[r2SCAN+rVV10] Sr3Cu2Zn2Sb4 (space group P-3m1): closest Cu–Sb contact distance = 2.60 Å, closest Zn–Sb contact distance = 2.69 Å, closest Sr–Sb contact distance = 3.32 Å